Simulation summary

Q: What does GW (G₀W₀@PBEsol) give for orthorhombic Sr2CaP4 in Fdd2?
A: The theoretical band gap is 1.5 eV.

Task: estimate the rVV10 result for neutral S on the Te site in trigonal Hf3S5Te in P31m (54-atom simulation cell, with respect to the elemental phases).
Answer: formation energy -1.5 eV

Task: estimate the MACE-MPA-0 (machine-learned potential) result for trigonal Sr2Ni3 in P-3m1.
Answer: volume 25 Å³ per atom

Task: estimate the DFT (r2SCAN) result for Au at the Cu position in monoclinic Pd6CuAs in C2/m (on 1 of 4 sublattice sites).
Answer: density of states within about 0.4 eV of the Fermi level 0.725 states/eV per atom